First-principles data

ordered Ba0.25Ca0.75Pd2 (P3m1), Y replacing Ca (next to 4 Ca and 12 Pd), 1/9 substitution by PBEsol -> energy of substitution -0.43 eV
Fe2CoAuN (P4/mmm) by PBEsol+DMFT -> long-time d-shell moment in the paramagnet (maximum over sites) 2.074 Bohr magnetons, largest instantaneous d-shell magnetic moment 2.494 Bohr magnetons
SnPtS2Se2 (Cm), nanosheet, 2-layer-thick film by r²SCAN+D3(BJ)-ATM+SOC (remark: doubtful) -> CBM depth below vacuum 4.61 eV
SrTi4O8 (R-3m), Mn replacing Ti (site 1 of 2), 1/8 substitution by HSE06 -> spin polarization around the Fermi energy 36.01 %, maximum spin magnetic moment on a single atom 4.364 Bohr magnetons